Simulation summary

Ta<sub>2</sub>NbVTeSe<sub>7</sub>, 2D slab / RPBE (remark: doubtful: it includes the strain energy of another functional's geometry) / mixing energy relative to isostructural Ta<sub>2</sub>Nb<sub>2</sub>TeSe<sub>7</sub> and Ta<sub>2</sub>V<sub>2</sub>TeSe<sub>7</sub> sheets: 1.664 meV per atom